Calculated properties

Within DFT (r2SCAN), tetragonal CaYMg2 (space group P4/mmm) is found to have an average Bader volume of Ca of 18.0 Å³, an average Bader volume of Y of 25.4 Å³ and an average Bader volume of Mg of 37.2 Å³.